Relaxed structures from a DFT study of interstitial O near the interface of Si2N2O on Si(001)

They can include metastable forms and reference structures, such as a clean host or a free molecule. Learned potentials proposed many of the starting structures, and made any amorphous part.

A periodic cell (H8N50O26Si161), relaxed in r2SCAN:
245
Lattice="11.5491 0 0 0 11.5491 0 -0.0578 0.2343 28.0609" pbc="T T T"
O 7.366 7.516 0.089
N 11.306 0.244 0.166
O 8.242 4.322 0.255
N 3.462 3.337 0.35
Si 6.509 11.488 0.667
Si 1.363 0.335 0.893
Si 5.095 3.7 0.851
Si 5.905 7.639 0.852
Si 1.385 7.777 0.921
Si 9.684 0.122 0.984
Si 9.715 4.028 1.023
Si 10.513 7.824 1.031
Si 2.04 4.027 1.136
Si 1.912 9.82 2.045
Si 5.823 1.833 2.074
Si 5.65 5.697 2.142
Si 5.968 9.647 2.098
Si 9.591 2.048 2.316
Si 9.788 5.961 2.292
Si 9.765 9.698 2.256
Si 1.678 2.084 2.419
Si 1.965 5.991 2.373
Si 3.914 9.768 3.383
Si 3.829 1.929 3.474
Si 7.689 5.822 3.462
Si 7.636 2.009 3.58
Si 7.794 9.626 3.571
Si 0.11 9.768 3.627
Si 0.057 5.846 3.744
Si 3.895 5.927 3.663
Si 11.408 2.03 3.801
Si 7.713 0.048 4.904
Si 3.853 0.059 4.884
Si 3.862 3.89 4.863
Si 7.695 3.945 4.906
Si 7.707 7.715 4.923
Si 3.901 7.895 4.907
Si 0.049 7.83 4.998
Si 0 0.071 5.054
Si 11.521 3.95 5.093
Si 1.968 0.075 6.319
Si 5.779 0.072 6.259
Si 9.592 0.055 6.34
Si 1.975 3.899 6.295
Si 5.765 3.944 6.254
Si 9.565 3.943 6.349
Si 1.989 7.816 6.315
Si 5.794 7.813 6.306
Si 9.627 7.766 6.316
Si 5.782 2.018 7.615
Si 1.969 5.838 7.626
Si 5.754 5.85 7.641
Si 1.957 2.002 7.67
Si 9.601 2.001 7.675
Si 9.606 5.849 7.699
Si 1.951 9.718 7.694
Si 5.784 9.736 7.67
Si 9.592 9.69 7.699
Si 0.004 2.006 9.001
Si 3.877 2.027 9.011
Si 7.676 2.013 9.02
Si 0.033 5.807 8.987
Si 3.848 5.825 9.028
Si 7.667 5.84 9.033
Si 0.006 9.7 9.025
Si 3.87 9.73 9.052
Si 7.675 9.73 9.066
Si 0.022 7.729 10.325
Si 3.848 7.76 10.347
Si 0.002 0.101 10.369
Si 3.865 0.139 10.39
Si 7.675 0.127 10.417
Si 0.012 3.905 10.402
Si 3.838 3.911 10.428
Si 7.677 3.908 10.418
Si 7.658 7.77 10.364
Si 9.628 7.732 11.637
Si 9.631 0.111 11.73
Si 1.93 0.171 11.73
Si 5.74 7.727 11.721
Si 1.932 7.764 11.698
Si 5.75 0.137 11.792
Si 1.909 3.903 11.819
Si 5.752 3.886 11.801
Si 9.627 3.897 11.765
Si 9.635 9.658 12.946
Si 1.915 9.746 12.956
Si 5.708 9.68 12.994
Si 5.761 5.817 13.125
Si 1.932 5.876 13.117
Si 9.584 5.862 13.058
Si 9.667 1.986 13.18
Si 1.9 2.002 13.267
Si 5.735 2.018 13.268
Si 7.68 9.541 14.208
Si 3.781 9.701 14.34
Si 0.007 9.827 14.278
Si 11.5 5.992 14.388
Si 7.747 1.941 14.535
Si 3.859 5.803 14.511
Si 7.691 5.775 14.476
Si -0.025 2.042 14.693
Si 3.797 1.99 14.713
Si 7.664 11.367 15.593
Si 7.604 7.748 15.735
Si 3.78 7.805 15.718
Si -0.02 7.997 15.663
Si 0 4.191 15.848
Si 7.828 3.887 15.911
Si 3.799 11.444 15.91
Si 11.437 11.495 15.938
Si 3.807 4.007 16.087
Si 9.56 8.219 16.91
Si 5.847 10.691 16.89
Si 1.853 7.865 17.073
Si 5.652 8.176 17.06
Si 5.893 3.673 17.222
Si 1.823 11.106 17.248
Si 9.364 11.116 17.167
Si 9.74 4.414 17.328
Si 1.795 4.645 17.322
O 9.28 1.006 17.998
N 1.681 6.304 18.022
N 1.898 9.444 17.968
N 9.099 9.587 18.053
N 6.074 2.195 18.255
H 10.087 3.346 18.289
O 5.313 7.267 18.429
O 1.484 3.506 18.484
Si 9.762 6.577 18.463
N 1.918 0.66 18.593
N 6.302 4.694 18.623
Si 6.143 0.496 18.716
N 8.251 7.151 19.087
Si 1.715 2.203 19.409
Si 5.494 5.977 19.421
Si 8.838 1.454 19.481
Si 6.633 3.261 19.5
Si 8.292 8.846 19.475
N 11.009 7.037 19.646
N 4.84 11.208 19.589
Si 3.3 0.34 19.703
Si 1.104 6.551 19.674
Si 1.638 9.448 19.669
N 7.483 0.476 19.868
H 7.905 6.671 19.914
O 6.806 9.381 19.927
N 3.361 2.049 19.952
N 8.232 3.013 19.959
N 4.099 5.135 19.994
O 0.06 9.648 20.013
N 2.091 7.907 20.33
O 10.109 1.159 20.441
N 2.494 10.623 20.589
Si 4.107 3.407 20.655
Si 10.835 8.396 20.719
Si 5.494 10.008 20.73
O 5.699 3.114 20.839
N 1.328 5.301 20.767
O 6.26 6.475 20.828
N 0.794 2.48 20.928
N 9.217 8.784 20.941
Si 2.984 5.466 21.236
N 4.71 8.589 21.416
Si 7.468 0.335 21.585
Si 10.831 2.063 21.583
Si 8.417 3.263 21.675
O 10.03 3.492 21.777
Si 1.329 3.894 21.772
Si 3.058 8.126 21.799
N 3.046 3.87 21.869
N 6.002 11.128 21.975
H 7.677 4.439 22.105
Si 5.891 7.461 22.098
O -0.03 8.199 22.184
Si 2.384 10.771 22.261
N 8.688 10.975 22.33
N 8.014 1.77 22.482
N 3.019 6.578 22.511
Si 8.671 9.292 22.479
O 3.569 0.198 22.664
N 7.164 8.458 22.753
O 1.036 11.401 22.839
N 2.583 9.259 22.981
Si 5.082 0.307 23.192
N 10.725 1.419 23.206
Si 9.112 0.712 23.4
N 5.129 2.014 23.374
H 6.004 2.518 23.401
N 0.792 4.262 23.414
N 5.342 6.427 23.453
H 6.788 8.787 23.644
Si 11.08 8.075 23.743
Si 0.774 1.067 23.885
O 7.915 5.971 23.892
N 10.501 6.499 23.917
N 9.725 9.135 23.909
N 2.157 2.11 23.959
Si 3.739 5.972 23.984
Si 3.834 2.598 24.286
N 3.447 4.306 24.437
Si 11.309 5.11 24.394
Si 6.466 5.914 24.574
Si 2.181 9.359 24.637
Si 1.847 3.666 24.665
Si 9.199 5.914 24.827
N 0.862 8.22 24.846
N 5.3 11.289 24.783
H 1.79 10.704 24.943
N 8.504 11.563 24.9
N 9.897 4.334 24.99
O 6.284 4.359 25.007
H 5.056 10.348 25.064
Si 9.17 10.023 25.279
O 0.51 0.685 25.442
N 3.189 6.779 25.409
O 3.439 9.287 25.737
O 6.431 6.968 25.821
N 0.648 5.538 25.862
Si 1.494 6.987 25.879
Si 5.334 0.893 26.042
N 6.775 1.87 26.043
N 4.081 2.053 25.959
O 8.017 9.152 26.048
O 8.943 6.693 26.229
N 9.749 1.753 26.34
N 1.567 3.23 26.337
O 10.35 10.482 26.316
Si 8.212 0.983 26.354
Si 6.652 3.543 26.372
Si 9.711 3.452 26.436
Si 10.93 0.474 26.546
Si 7.688 7.663 26.591
Si 3.542 7.934 26.651
N 8.172 3.912 27.022
Si 2.897 2.434 27.137
Si 0.734 4.427 27.249
O 5.669 4.179 27.446
N 1.982 7.668 27.397
O 5.41 11.618 27.453
N 10.685 4.059 27.702
O 4.715 8.02 27.725
H 10.016 8.088 27.685
O 2.38 1.009 27.783
N 8.109 0.319 28.005

A periodic cell (H8N50O26Si161, charge +1, net moment 1 μB), relaxed in r2SCAN:
245
Lattice="11.5491 0 0 0 11.5491 0 -0.0578 0.2343 28.0609" pbc="T T T"
O 7.331 7.422 0.108
N 11.31 0.214 0.188
N 3.497 3.316 0.35
O -0.001 7.676 0.625
Si 9.467 3.934 0.707
Si 6.53 11.485 0.673
Si 1.37 0.334 0.894
Si 5.091 3.692 0.912
Si 5.886 7.632 0.872
Si 1.601 7.762 0.861
Si 9.68 0.125 0.998
Si 9.976 7.887 1.006
Si 2.08 4.015 1.131
Si 1.929 9.824 2.04
Si 5.803 1.811 2.113
Si 9.482 5.866 2.108
Si 5.955 9.651 2.114
Si 5.539 5.706 2.191
Si 9.512 2.096 2.251
Si 1.665 2.09 2.415
Si 1.953 5.964 2.367
Si 9.672 9.761 2.356
Si 3.899 9.767 3.398
Si 3.797 1.915 3.491
Si 7.564 5.799 3.492
Si 11.438 5.822 3.534
Si 7.61 2 3.596
Si 0.093 9.738 3.597
Si 7.723 9.664 3.646
Si 11.348 2.054 3.735
Si 3.814 5.914 3.726
Si 3.82 0.053 4.904
Si 3.819 3.869 4.895
Si 7.63 3.93 4.931
Si 7.652 7.708 4.936
Si 11.516 7.77 4.912
Si 3.852 7.898 4.929
Si 7.66 0.071 4.96
Si 11.501 0.078 5
Si 11.454 3.987 5.012
Si 1.907 0.079 6.297
Si 5.729 0.085 6.295
Si 9.571 0.055 6.336
Si 1.895 3.906 6.264
Si 5.716 3.929 6.285
Si 9.531 3.948 6.327
Si 1.905 7.79 6.272
Si 5.746 7.809 6.322
Si 9.588 7.756 6.296
Si 1.924 5.835 7.615
Si 1.897 2.007 7.651
Si 5.735 2.017 7.652
Si 9.577 2.007 7.664
Si 5.718 5.846 7.654
Si 9.577 5.848 7.69
Si 1.883 9.704 7.657
Si 5.746 9.732 7.68
Si 9.566 9.683 7.685
Si 3.817 2.034 9.01
Si 7.653 2.012 9.02
Si 11.516 2.008 9.002
Si -0.002 5.804 8.984
Si 3.805 5.821 9.023
Si 7.641 5.835 9.031
Si 3.812 9.722 9.026
Si 11.517 9.696 9.021
Si 7.65 9.727 9.058
Si -0.004 7.728 10.321
Si 3.814 7.762 10.336
Si 3.82 0.13 10.371
Si 7.656 0.122 10.411
Si 11.522 0.097 10.364
Si -0.014 3.906 10.401
Si 3.801 3.913 10.428
Si 7.656 3.907 10.418
Si 7.64 7.769 10.359
Si 9.608 7.729 11.638
Si 9.609 0.109 11.731
Si 1.901 0.169 11.727
Si 5.715 7.726 11.709
Si 1.907 7.762 11.696
Si 5.72 0.133 11.771
Si 1.881 3.904 11.822
Si 5.727 3.884 11.794
Si 9.607 3.897 11.766
Si 9.622 9.657 12.945
Si 1.9 9.746 12.95
Si 5.694 9.68 12.984
Si 5.745 5.818 13.116
Si 1.916 5.876 13.117
Si 9.571 5.862 13.059
Si 9.653 1.985 13.177
Si 1.883 2.001 13.262
Si 5.716 2.012 13.255
Si 7.669 9.541 14.209
Si 3.768 9.7 14.336
Si -0.001 9.828 14.28
Si 11.49 5.993 14.392
Si 7.732 1.939 14.528
Si 3.848 5.803 14.51
Si 7.676 5.775 14.472
Si 3.785 1.99 14.709
Si 11.513 2.044 14.693
Si 7.658 11.37 15.592
Si 7.601 7.747 15.735
Si 3.778 7.806 15.714
Si -0.024 7.998 15.662
Si -0.001 4.191 15.848
Si 7.824 3.888 15.903
Si 3.798 11.444 15.905
Si 11.436 11.499 15.934
Si 3.808 4.004 16.085
Si 9.562 8.22 16.911
Si 5.846 10.692 16.895
Si 1.854 7.867 17.079
Si 5.651 8.176 17.06
Si 5.901 3.664 17.226
Si 9.37 11.119 17.171
Si 9.74 4.419 17.326
Si 1.799 4.645 17.328
Si 1.823 11.108 17.255
O 9.294 1.008 18
N 1.687 6.306 18.021
N 1.901 9.447 17.97
N 9.109 9.59 18.049
N 6.096 2.191 18.258
H 10.088 3.346 18.281
O 5.321 7.262 18.422
O 1.494 3.506 18.488
Si 9.778 6.581 18.472
N 1.932 0.663 18.593
N 6.322 4.691 18.613
Si 6.166 0.495 18.726
N 8.268 7.156 19.088
Si 1.73 2.206 19.419
Si 5.509 5.97 19.412
Si 8.861 1.458 19.488
Si 6.656 3.263 19.501
Si 8.311 8.848 19.483
N 11.027 7.046 19.649
N 4.865 11.209 19.597
Si 3.324 0.342 19.699
Si 1.121 6.556 19.681
Si 1.659 9.454 19.68
N 7.51 0.475 19.872
H 7.913 6.673 19.909
O 6.826 9.385 19.922
N 3.379 2.048 19.951
N 8.255 3.017 19.965
N 4.114 5.125 19.976
O 0.082 9.653 20.026
N 2.116 7.909 20.327
O 10.135 1.163 20.444
N 2.523 10.632 20.591
Si 4.127 3.404 20.654
Si 10.857 8.402 20.732
Si 5.521 10.005 20.742
O 5.72 3.117 20.837
N 1.344 5.308 20.774
O 6.284 6.464 20.813
N 0.815 2.486 20.938
N 9.238 8.787 20.947
Si 3.007 5.462 21.223
N 4.745 8.578 21.419
Si 7.501 0.33 21.591
Si 10.854 2.063 21.594
Si 8.441 3.264 21.685
O 10.053 3.491 21.79
Si 1.345 3.901 21.786
Si 3.094 8.12 21.791
N 3.064 3.871 21.865
N 6.033 11.127 21.981
H 7.697 4.436 22.125
Si 5.927 7.438 22.094
O -0.01 8.206 22.198
Si 2.422 10.775 22.266
N 8.718 10.972 22.344
N 8.043 1.767 22.485
N 3.078 6.57 22.494
Si 8.696 9.288 22.491
N 7.183 8.462 22.746
O 3.615 11.724 22.714
O 1.071 11.404 22.841
N 2.602 9.252 22.958
Si 5.137 0.315 23.212
N 10.755 1.417 23.218
Si 9.14 0.714 23.41
N 5.168 2.026 23.373
H 6.044 2.531 23.415
N 0.818 4.27 23.438
N 5.411 6.354 23.438
H 6.799 8.786 23.635
Si 11.129 8.094 23.768
Si 0.806 1.06 23.897
O 7.975 6.049 23.876
N 9.747 9.132 23.93
N 2.189 2.104 23.964
Si 3.803 5.942 23.955
N 10.56 6.518 23.96
Si 3.87 2.585 24.292
N 3.5 4.291 24.43
Si 11.349 5.122 24.439
Si 6.544 5.943 24.599
Si 2.252 9.364 24.62
Si 1.892 3.663 24.664
Si 9.236 5.955 24.838
N 5.418 11.351 24.808
N 0.928 8.234 24.86
H 1.876 10.711 24.944
N 8.524 11.575 24.91
N 9.907 4.366 25.031
H 5.244 10.4 25.108
O 6.547 4.441 25.209
Si 9.179 10.03 25.287
N 3.268 6.77 25.363
O 0.544 0.663 25.455
O 3.559 9.284 25.655
O 6.436 7.07 25.778
N 0.708 5.559 25.89
Si 1.585 6.993 25.874
N 4.116 2.056 25.965
Si 5.41 0.959 26.068
O 7.999 9.189 26.057
N 6.852 1.946 26.154
N 9.793 1.74 26.347
N 1.613 3.235 26.334
O 8.935 6.703 26.251
O 10.363 10.472 26.327
Si 8.253 0.985 26.371
Si 9.771 3.438 26.45
Si 10.958 0.455 26.555
Si 6.868 3.616 26.59
Si 7.692 7.697 26.605
Si 3.673 7.938 26.57
Si 2.927 2.422 27.133
Si 0.795 4.433 27.258
N 8.364 3.887 27.351
N 2.161 7.673 27.363
O 5.436 11.646 27.464
O 5.782 4.236 27.58
N 10.781 4.011 27.711
O 4.793 8.095 27.691
O 2.388 1.008 27.787
H 9.398 8.479 27.756
N 8.13 0.289 28.015

A periodic cell (H8N50O26Si161, charge -1, net moment 1 μB), relaxed in r2SCAN:
245
Lattice="11.5491 0 0 0 11.5491 0 -0.0578 0.2343 28.0609" pbc="T T T"
N 11.331 0.259 0.173
O 7.279 7.114 0.197
Si 5.989 8.16 0.344
N 3.498 3.313 0.376
Si 9.478 3.916 0.717
Si 6.543 11.526 0.688
Si 1.385 0.322 0.9
Si 5.094 3.7 0.931
Si 1.313 7.722 0.895
Si 9.7 0.109 0.972
Si 10.439 7.776 0.975
Si 2.07 4.008 1.143
Si 1.878 9.773 2.016
Si 5.831 1.835 2.132
Si 9.591 5.864 2.082
Si 5.94 9.678 2.108
Si 9.747 9.666 2.219
Si 9.528 2.065 2.252
Si 5.565 5.63 2.265
Si 1.675 2.073 2.421
Si 1.902 5.961 2.371
Si 7.627 5.809 3.446
Si 3.873 9.738 3.368
Si 3.811 1.913 3.493
Si 7.782 9.609 3.546
Si 7.635 2 3.608
Si 11.449 5.753 3.595
Si 0.076 9.726 3.599
Si 11.358 2.029 3.744
Si 3.797 5.909 3.708
Si 3.815 3.865 4.888
Si 7.67 3.943 4.914
Si 7.671 7.7 4.904
Si 11.521 7.747 4.908
Si 3.851 7.885 4.915
Si 3.817 11.579 4.878
Si 7.691 11.571 4.901
Si 11.502 0.054 5.002
Si 11.466 3.933 5.055
Si 5.749 0.051 6.248
Si 1.915 0.059 6.29
Si 1.911 3.879 6.286
Si 5.735 3.933 6.253
Si 9.593 7.741 6.291
Si 1.91 7.777 6.27
Si 5.759 7.798 6.295
Si 9.57 11.582 6.329
Si 9.538 3.927 6.35
Si 5.753 2.001 7.606
Si 1.929 5.82 7.613
Si 5.729 5.839 7.638
Si 1.908 1.98 7.657
Si 9.574 1.981 7.668
Si 9.582 5.836 7.693
Si 1.889 9.689 7.655
Si 5.755 9.719 7.661
Si 9.569 9.666 7.682
Si 3.839 2.015 8.991
Si 7.649 1.998 9.013
Si 11.519 1.988 9.002
Si 0.005 5.799 8.986
Si 3.815 5.816 9.013
Si 7.644 5.831 9.029
Si 3.822 9.71 9.017
Si 11.521 9.685 9.021
Si 7.651 9.715 9.053
Si 0 7.719 10.326
Si 3.82 7.752 10.332
Si 3.831 0.122 10.364
Si 7.655 0.113 10.408
Si -0.011 3.893 10.398
Si 3.812 3.9 10.413
Si 7.657 3.897 10.412
Si 7.64 7.761 10.361
Si 11.524 11.634 10.369
Si 9.61 7.728 11.64
Si 9.609 0.102 11.731
Si 1.909 0.162 11.723
Si 5.716 7.724 11.709
Si 1.914 7.76 11.696
Si 5.722 0.125 11.771
Si 1.891 3.897 11.814
Si 5.729 3.879 11.79
Si 9.608 3.891 11.764
Si 1.904 9.743 12.956
Si 5.691 9.676 12.986
Si 9.624 9.654 12.953
Si 5.745 5.814 13.115
Si 1.92 5.871 13.115
Si 9.574 5.858 13.061
Si 9.655 1.98 13.181
Si 1.888 1.995 13.261
Si 5.717 2.009 13.254
Si 7.663 9.544 14.205
Si 3.771 9.703 14.341
Si 0.001 9.83 14.285
Si 11.494 5.994 14.392
Si 7.73 1.94 14.527
Si 3.85 5.804 14.51
Si 7.675 5.776 14.47
Si 3.788 1.986 14.709
Si 11.518 2.041 14.693
Si 7.656 11.37 15.592
Si 3.779 7.809 15.719
Si 7.596 7.752 15.73
Si -0.014 8.001 15.67
Si 7.819 3.888 15.905
Si 0.005 4.192 15.851
Si 3.796 11.445 15.916
Si 11.443 11.498 15.949
Si 3.809 4.005 16.083
Si 9.557 8.228 16.897
Si 5.847 10.697 16.9
Si 1.863 7.873 17.088
Si 5.652 8.181 17.063
Si 5.894 3.674 17.228
Si 9.364 11.128 17.164
Si 9.738 4.42 17.318
Si 1.807 4.645 17.327
Si 1.831 11.109 17.274
O 9.273 1.013 18
N 1.708 6.305 18.023
N 1.915 9.45 17.992
N 9.104 9.596 18.039
N 6.077 2.2 18.26
H 10.079 3.353 18.282
Si 9.775 6.586 18.447
O 5.319 7.27 18.426
O 1.504 3.499 18.481
N 1.934 0.656 18.622
N 6.307 4.699 18.619
Si 6.148 0.502 18.731
N 8.269 7.161 19.079
Si 1.731 2.208 19.43
Si 5.505 5.983 19.427
Si 8.843 1.465 19.489
Si 6.641 3.27 19.505
Si 8.309 8.856 19.474
N 11.037 7.048 19.607
N 4.858 11.209 19.607
Si 3.32 0.344 19.735
Si 1.133 6.558 19.678
Si 1.677 9.455 19.704
N 7.485 0.493 19.877
H 7.916 6.68 19.902
O 6.828 9.393 19.938
N 3.377 2.054 19.974
N 8.241 3.025 19.964
N 4.114 5.143 20.005
O 0.1 9.65 20.05
N 2.134 7.91 20.338
O 10.126 1.176 20.433
N 2.532 10.63 20.637
Si 4.119 3.418 20.676
Si 10.861 8.381 20.71
O 5.713 3.124 20.844
N 1.343 5.31 20.769
O 6.294 6.484 20.812
Si 5.518 10.009 20.765
N 0.805 2.494 20.93
N 9.251 8.804 20.918
Si 2.998 5.48 21.249
N 4.746 8.582 21.44
Si 7.47 0.357 21.598
Si 10.842 2.073 21.587
Si 8.425 3.277 21.688
O 10.039 3.501 21.777
Si 1.334 3.905 21.791
Si 3.091 8.132 21.828
N 3.053 3.885 21.878
N 6.011 11.144 22.001
H 7.686 4.456 22.112
Si 5.936 7.44 22.113
O 0.002 8.065 22.146
Si 2.428 10.775 22.319
N 8.699 10.999 22.307
N 8.029 1.784 22.495
N 3.039 6.585 22.525
Si 8.715 9.317 22.458
N 7.214 8.46 22.744
O 3.606 0.19 22.763
O 1.078 11.426 22.868
N 2.618 9.256 23.023
N 10.749 1.425 23.204
Si 5.131 0.322 23.258
Si 9.137 0.713 23.402
N 5.145 2.041 23.389
N 0.763 4.278 23.41
N 5.383 6.343 23.42
H 6.025 2.531 23.494
Si 11.115 8.058 23.715
H 6.903 8.684 23.692
O 7.94 6.025 23.847
N 9.855 9.22 23.795
Si 0.816 1.115 23.887
N 2.168 2.184 23.936
Si 3.78 5.979 23.992
N 10.475 6.532 24.02
Si 3.834 2.625 24.292
N 3.472 4.334 24.445
Si 11.241 5.092 24.395
Si 6.522 5.957 24.603
Si 1.849 3.744 24.697
Si 2.213 9.34 24.694
N 0.884 8.197 24.821
N 5.423 11.356 24.849
Si 9.137 5.972 24.913
N 8.561 11.534 24.902
N 9.824 4.356 25.029
H 1.788 10.682 24.974
O 6.526 4.455 25.231
Si 9.358 10.03 25.235
H 5.479 10.399 25.181
N 3.193 6.782 25.404
O 0.614 0.788 25.461
O 6.345 7.144 25.68
N 0.712 5.447 25.798
Si 1.486 6.946 25.834
O 3.413 9.266 25.859
N 4.11 2.08 25.951
O 8.498 8.988 26.045
Si 5.413 0.996 26.082
N 6.878 1.949 26.112
O 10.552 10.528 26.227
Si 8.266 0.963 26.349
N 9.8 1.74 26.314
O 8.684 6.59 26.311
N 1.634 3.215 26.357
Si 11.019 0.521 26.537
Si 9.743 3.433 26.451
Si 6.873 3.614 26.596
Si 7.502 7.844 26.65
Si 3.496 7.869 26.717
Si 2.944 2.416 27.15
O 6.372 9.188 27.068
Si 0.792 4.4 27.255
N 8.356 3.838 27.392
N 1.887 7.595 27.377
O 5.39 0.253 27.534
O 5.767 4.185 27.584
H 9.992 8.087 27.619
N 10.774 4.003 27.695
O 2.416 0.996 27.804
N 8.142 0.302 28
O 4.469 7.731 27.989

A periodic cell (H8N50O26Si161), relaxed in r2SCAN:
245
Lattice="11.5491 0 0 0 11.5491 0 -0.0578 0.2343 28.0609" pbc="T T T"
N 11.324 0.256 0.171
O 7.246 7.153 0.219
Si 5.976 8.224 0.311
N 3.482 3.297 0.358
Si 9.477 3.902 0.709
Si 6.55 11.531 0.667
Si 1.377 0.318 0.892
Si 5.067 3.654 0.898
Si 1.315 7.73 0.892
Si 9.699 0.106 0.967
Si 10.441 7.781 0.968
Si 2.057 3.996 1.132
Si 1.871 9.778 2.017
Si 9.611 5.856 2.062
Si 5.926 9.694 2.127
Si 5.814 1.825 2.171
Si 9.524 2.061 2.249
Si 9.748 9.666 2.215
Si 1.662 2.07 2.414
Si 5.582 5.475 2.359
Si 1.894 5.953 2.353
Si 7.668 5.82 3.448
Si 3.858 9.753 3.372
Si 3.787 1.904 3.499
Si 7.785 9.616 3.541
Si 7.641 1.994 3.615
Si 11.452 5.756 3.597
Si 0.073 9.731 3.599
Si 11.35 2.028 3.745
Si 3.782 5.946 3.7
Si 3.841 3.856 4.878
Si 7.667 3.933 4.928
Si 7.672 7.711 4.911
Si 11.523 7.754 4.906
Si 3.859 7.908 4.93
Si 3.813 11.58 4.894
Si 7.693 11.568 4.912
Si 11.501 0.057 5.005
Si 11.466 3.935 5.049
Si 1.909 0.065 6.297
Si 5.75 0.055 6.254
Si 1.913 3.902 6.272
Si 5.74 3.939 6.265
Si 9.6 7.747 6.294
Si 1.907 7.786 6.272
Si 5.765 7.804 6.305
Si 9.573 11.587 6.335
Si 9.546 3.94 6.358
Si 1.921 1.994 7.647
Si 5.755 2.001 7.615
Si 1.935 5.831 7.615
Si 5.733 5.846 7.647
Si 9.573 1.988 7.669
Si 9.585 5.847 7.699
Si 1.892 9.696 7.66
Si 5.759 9.725 7.67
Si 9.571 9.671 7.687
Si 3.84 2.022 8.995
Si 7.653 2.005 9.019
Si 11.526 2.005 8.995
Si 0.009 5.804 8.989
Si 3.817 5.82 9.019
Si 7.648 5.835 9.036
Si 3.824 9.714 9.023
Si 11.524 9.689 9.024
Si 7.655 9.72 9.059
Si 0.004 7.724 10.329
Si 3.823 7.756 10.337
Si -0.018 0.095 10.362
Si 3.833 0.126 10.367
Si 7.659 0.118 10.412
Si -0.007 3.901 10.4
Si 3.815 3.905 10.418
Si 7.66 3.902 10.418
Si 7.642 7.766 10.367
Si 9.613 7.731 11.643
Si 9.615 0.11 11.729
Si 1.911 0.167 11.724
Si 5.718 7.727 11.714
Si 1.916 7.762 11.7
Si 5.725 0.13 11.774
Si 1.893 3.9 11.818
Si 5.731 3.882 11.795
Si 9.612 3.895 11.768
Si 1.906 9.747 12.957
Si 5.693 9.681 12.988
Si 9.629 9.66 12.951
Si 5.747 5.816 13.119
Si 1.923 5.874 13.118
Si 9.577 5.861 13.064
Si 9.659 1.984 13.183
Si 1.89 1.998 13.264
Si 5.72 2.011 13.257
Si 7.667 9.548 14.204
Si 3.773 9.705 14.342
Si 0.003 9.832 14.286
Si 11.496 5.995 14.394
Si 7.733 1.942 14.529
Si 3.852 5.805 14.513
Si 7.678 5.777 14.473
Si -0.029 2.042 14.696
Si 3.789 1.987 14.711
Si 7.659 11.371 15.593
Si 3.781 7.81 15.72
Si 7.599 7.754 15.729
Si -0.012 8.002 15.67
Si 7.821 3.889 15.907
Si 0.006 4.191 15.852
Si 3.797 11.445 15.918
Si 11.444 11.499 15.951
Si 3.81 4.005 16.085
Si 9.559 8.228 16.897
Si 5.848 10.696 16.899
Si 1.864 7.872 17.089
Si 5.654 8.18 17.065
Si 5.895 3.672 17.23
Si 9.365 11.127 17.166
Si 9.739 4.418 17.319
Si 1.808 4.643 17.329
Si 1.83 11.106 17.276
O 9.273 1.013 18
N 1.709 6.304 18.022
N 1.913 9.448 17.993
N 9.107 9.595 18.04
N 6.078 2.198 18.262
H 10.079 3.35 18.283
Si 9.777 6.584 18.445
O 5.32 7.268 18.427
O 1.505 3.498 18.483
N 1.932 0.652 18.623
N 6.306 4.696 18.621
Si 6.148 0.5 18.73
N 8.269 7.158 19.074
Si 1.731 2.205 19.429
Si 5.505 5.981 19.427
Si 8.842 1.464 19.489
Si 6.64 3.268 19.508
Si 8.311 8.852 19.472
N 11.038 7.045 19.606
N 4.858 11.205 19.605
Si 3.32 0.34 19.735
Si 1.133 6.556 19.677
Si 1.677 9.452 19.705
N 7.485 0.49 19.876
H 7.915 6.675 19.895
O 6.829 9.389 19.934
N 3.376 2.05 19.975
N 8.239 3.023 19.97
N 4.112 5.142 20.007
O 0.1 9.646 20.056
N 2.134 7.906 20.34
O 10.123 1.171 20.435
N 2.533 10.625 20.637
Si 4.117 3.416 20.674
Si 10.862 8.375 20.712
O 5.71 3.122 20.847
N 1.341 5.31 20.77
O 6.296 6.477 20.815
Si 5.518 10.002 20.758
N 0.802 2.491 20.932
N 9.251 8.793 20.92
Si 2.996 5.477 21.25
N 4.746 8.575 21.438
Si 7.469 0.35 21.595
Si 10.841 2.068 21.587
Si 8.424 3.272 21.693
O 10.038 3.495 21.786
Si 1.328 3.906 21.786
Si 3.092 8.126 21.827
N 3.048 3.881 21.878
N 6.011 11.133 21.998
H 7.686 4.448 22.126
Si 5.936 7.436 22.112
O 0.001 8.058 22.151
Si 2.43 10.767 22.318
N 8.698 10.99 22.306
N 8.028 1.776 22.497
N 3.036 6.58 22.529
Si 8.713 9.309 22.456
N 7.21 8.458 22.744
O 3.604 11.735 22.767
O 1.076 11.405 22.872
N 2.627 9.25 23.025
N 10.749 1.415 23.205
Si 5.132 0.309 23.252
Si 9.136 0.702 23.396
N 5.154 2.028 23.389
N 0.761 4.281 23.417
N 5.38 6.344 23.427
H 6.033 2.522 23.467
Si 11.118 8.058 23.719
H 6.875 8.721 23.673
N 9.853 9.213 23.799
Si 0.813 1.099 23.881
N 2.17 2.167 23.928
O 7.938 6.034 23.868
Si 3.777 5.973 23.992
N 10.473 6.536 24.037
Si 3.839 2.616 24.276
N 3.473 4.322 24.44
Si 11.242 5.096 24.407
Si 6.516 5.956 24.609
Si 1.854 3.721 24.673
Si 2.227 9.338 24.695
N 0.89 8.203 24.827
N 5.421 11.343 24.847
Si 9.137 5.973 24.93
N 8.557 11.52 24.9
N 9.823 4.355 25.036
H 1.82 10.685 24.984
O 6.518 4.451 25.233
Si 9.355 10.017 25.236
H 5.47 10.387 25.182
N 3.191 6.763 25.419
O 0.614 0.779 25.459
O 6.332 7.127 25.707
N 0.681 5.473 25.827
Si 1.482 6.951 25.842
N 4.104 2.071 25.941
O 3.43 9.25 25.862
Si 5.407 0.989 26.068
N 6.874 1.939 26.109
O 8.506 8.973 26.061
O 10.545 10.519 26.234
Si 8.263 0.953 26.334
N 9.796 1.729 26.311
N 1.622 3.218 26.339
O 8.672 6.575 26.337
Si 9.744 3.422 26.447
Si 11.016 0.511 26.53
Si 6.878 3.603 26.585
Si 7.5 7.833 26.652
Si 3.502 7.856 26.722
O 6.361 9.216 27.03
Si 2.926 2.402 27.122
Si 0.783 4.401 27.243
N 8.356 3.826 27.39
N 1.894 7.6 27.385
O 5.381 0.262 27.537
O 5.779 4.169 27.593
H 9.99 8.079 27.613
N 10.775 3.98 27.699
O 2.402 0.99 27.793
N 8.136 0.297 27.999
O 4.472 7.736 28.014
